First-principles data

the reaction AlH(CH3)I* → AlHI* + CH3* on Al/Sc-terminated Al3Sc(111); harmonic transition-state theory on rev-vdW-DF2 (remark: this method missed its lab check on barriers); log10 of the rate constant of the forward reaction in s⁻¹ at 200 °C: 3.7; log10 of the rate constant of the forward reaction in s⁻¹ at 300 °C: 5.2; log10 of the rate constant of the forward reaction in s⁻¹ at 400 °C: 6.2; log10(k_rev/s⁻¹) at 300 °C, per site at unit coverages: 7.7; log10 of the reactive uptake coefficient per gas-surface collision at T = 300 °C: 0.0